{"formula": "bare Ru(0001) slab", "case": "(cyclopentadienyl)trimethoxohafnium adsorbed on a full inhibitor layer of acetylacetone (enol) (bound by Hacac → C5H7O2* + ½ H2; 2.5 per nm²), less one molecule per cell,, slab cell with a surface area of 1.57 nm²", "xc": "r2SCAN+rVV10", "minimum interatomic distance between O of the adsorbed molecule and Ru of the substrate surface [Å]": 2.26, "shortest Hf–O distance between the molecule and an inhibitor (Hf in the molecule, O in the inhibitor) [Å]": 2.41, "height of the precursor's Hf relative to the undisturbed layer's topmost non-H atom [Å]": 1.0, "q_Bader of the adsorbed molecule [e]": 0.05}